DFT results

[LDA] Ti3RhC2 [P63/mmc]: cell volume per atom = 11.3 Å³/atom
[r²SCAN] Sc₃Mn₄Ge₄ [Immm, orthorhombic], (121) face: surface energy = 1.22 J/m²